DFT results

Mg3Au2Ag [P4/mmm] by PBEsol → bulk resistivity at room temperature 6.1 μΩ cm
ZrMo2N [P4/nmm] by PBEsol → bulk modulus B0 262 GPa
Mg2LaYPd2Si4 [C222] by r2SCAN → volume 18.6 Å³ per atom
TiNi2Si [P63/mmc] by PET-OMat-S (machine-learned potential) → formation energy -0.70 eV per atom
Zr3Mo [P4/nmm] by r2SCAN+SOC → volume 21.0 Å³ per atom
Ru3CuAl4 [Pmmm] by OFR2 → computed E_gap 0.00 eV
LaYPdZn [Amm2] by PBEsol → computed E_gap 0.00 eV
TiV5 [C2/m] by PBEsol → near-Fermi-level density of states (DOS, window half-width ≈ 0.2 eV) 1.730 states/eV per atom
SrZn2F6 [C2/m] by r2SCAN+D3(BJ)-ATM (remark: doubtful: it includes the strain energy of another functional's geometry) → formation energy -3.12 eV per atom
W2CuRh [Pmm2] by PBEsol → formation energy 0.07 eV per atom
LuAlO3 [P21/m] by r2SCAN → ΘD (elastic) 474.9 K
In2ZnGeN4 [Pm] by r2SCAN (remark: without LO-TO splitting) → top zone-centre optical mode 704 1/cm
Cr2FeIr9 [P-3m1] by MACE-MPA-0 (machine-learned potential) → formation energy -0.17 eV per atom
Cd2Hg2ZnSe5 [R3m] by r2SCAN → a 4.280 angstrom, cell length c 52.69 angstrom, mass density 6.475 g/cm^3, mean nearest-neighbour distance 2.599 angstrom
Mg2ZnPb3Se3Te3 [Cm], constrained to the Mg2ZnCd3Se3Te3 lattice by PET-MAD-S 1.6 (machine-learned potential) (remark: without LO-TO splitting) → top zone-centre optical mode 186 1/cm
HfSi5C6 [R3] by MS1 → hole eff. mass (directional harmonic avg.) 1.098 m₀
Al5N2P2Sb [R3m] by PET-OMat-S (machine-learned potential) → lowest q = 0 optical phonon frequency ν_opt (minus sign if imaginary) 54.32 1/cm
GaAsSiS [P3m1] by SevenNet-l3i5+D3(BJ) (machine-learned potential) → formation energy -0.36 eV per atom
LaScCu2O2Te2 [P4mm] by MACE-MPA-0 (machine-learned potential) → lowest q = 0 optical phonon frequency ν_opt (minus sign if imaginary) 30.76 1/cm
Nb3SeS8 [C2/m] by HSE06+D3(BJ) → volume 18.5 Å³ per atom
MnPd3 [R-3m] by PBEsol+SOC → net magnetization 1.12 μB per atom
Mg4SnSiO8 [F-43m] by rigid-ion Morse (force field) → shear modulus (VRH average) 57.55 GPa, Young's modulus E in the Hill approximation 153.0 GPa, max. Γ phonon freq. (computed cell) 893.9 1/cm, νH 0.329, isotropic aggregate VP 7.429 km/s, vt (polycrystal) 3.748 km/s
In2BNAs2 [Cm], constrained to the In2BNP2 lattice by r2SCAN+SOC → near-Fermi-level density of states (DOS, window half-width ≈ 0.2 eV) 0.059 states/eV per atom
Mg4Te3O [P-43m] by PBEsol (remark: without LO-TO splitting) → top zone-centre optical mode 394 1/cm